Calculations on B-doped wurtzite AlN with B on 16.7% of cation sites ((0001) thin film under -2% biaxial strain, one quasirandom Al40B8N48 supercell, monodomain state) with r2SCAN+rVV10 (remark: not checked against measurements; linear only in small strains; functionals disagree widely) yield a piezoelectric constant e33 of -0.86 C/m². With r²SCAN, we obtain for In-doped wurtzite AlN with In on 8.33% of cation sites ((0001) thin film under -1% biaxial strain, one quasirandom Al44In4N48 supercell, monodomain state) (remark: not checked against measurements) a piezoelectric constant e33 of 1.23 C/m², a piezoelectric constant e31 of -0.63 C/m², a piezoelectric constant e15 of -0.39 C/m² and a piezoelectric constant e31,f of a clamped film of -0.96 C/m². With r2SCAN+rVV10, we obtain for Ca-Ti co-doped wurtzite AlN with 16.7% Ca and 16.7% Ti on the cation sites ((0001) thin film under -2% biaxial strain, one quasirandom Al32Ca8Ti8N48 supercell, monodomain state) (remark: not checked against measurements) a piezoelectric constant e33 of 1.13 C/m², a piezoelectric constant e31 of -0.71 C/m², a piezoelectric constant e15 of -0.43 C/m² and a piezoelectric constant e31,f of a clamped film of -1.19 C/m². With r²SCAN, we obtain for Al-doped polar orthorhombic (Pca2_1) Hf0.5Zr0.5O2 with Al on 6.25% of cation sites, compensating vacancies on 1.56% and uncompensated vacancies on 3.12% of the O sites (mechanically free, single Hf15Zr15Al2O61 SQS, monodomain, long axis as 1, polarization as 3, sign of P taken from the fluorite reference) (remark: not checked against measurements) a piezoelectric constant e33 of -1.50 C/m², a piezoelectric constant e31 of -2.17 C/m², a piezoelectric constant e32 of -1.31 C/m², a piezoelectric constant e15 of -0.41 C/m² and a piezoelectric constant e24 of 0.91 C/m². With DFT-LDA, we obtain for wurtzite Zn0.67Mg0.33O with Hf on 2.08% of the cation sites and compensating vacancies on 2.08% of the cation sites (stress-free, one quasi-random Zn30Mg16HfO48 cell, single domain) (remark: not checked against measurements) a piezoelectric constant e33 of 1.85 C/m², a piezoelectric constant e31 of -0.61 C/m², a piezoelectric constant e15 of -0.43 C/m² and a piezoelectric constant e31,f of a clamped film of -1.98 C/m². With GGA-PBEsol, we obtain for La-doped wurtzite AlN with La on 4.17% of cation sites (σ = 0, monodomain, single SQS configuration, Al46La2N48) (remark: not checked against measurements) a piezoelectric constant e33 of 1.64 C/m², a piezoelectric constant e31 of -0.62 C/m², a piezoelectric constant e15 of -0.45 C/m² and a piezoelectric constant e31,f of a clamped film of -1.15 C/m². Calculations on polar orthorhombic HfO2 (space group Pca2₁) (coherently strained (111) film, 0% biaxial, single ferroelectric domain, 1-axis long, 3-axis parallel to the fluorite-referenced polarization) with GGA-PBEsol (remark: not checked against measurements) yield a piezoelectric constant e33 of -1.34 C/m², a piezoelectric constant e31 of -1.53 C/m², a piezoelectric constant e32 of -1.40 C/m², a piezoelectric constant e15 of -0.23 C/m² and a piezoelectric constant e24 of 0.68 C/m². Calculations on Zr-doped wurtzite AlN with Zr on 6.25% of cation sites and charge-compensating vacancies on 2.08% of cation sites ((0001) thin film under -2% biaxial strain, one quasirandom Al44Zr3N48 supercell, monodomain state) with r2SCAN+rVV10 (remark: not checked against measurements) yield a piezoelectric constant e33 of 2.02 C/m², a piezoelectric constant e31 of -0.79 C/m², a piezoelectric constant e15 of -0.44 C/m² and a piezoelectric constant e31,f of a clamped film of -1.46 C/m².